Computed values

compound & case & method & remark & defect level (0/-1) above E$_V$ of a-InGaZnO$_4$ [eV] \\
\hline
interstitial H near the a-SiO$_2$/a-InGaZnO$_4$ interface in structure model 2 & distance to interface 2 = 5.0 Å, in a-SiO$_2$, CN(O) = 1 at q = +1, CN(Si) = 1 at q = -1 & TASK & one site in one model; a metastable level in HSE06; the same calculation in HSE06 missed its lab check & 0.88 \\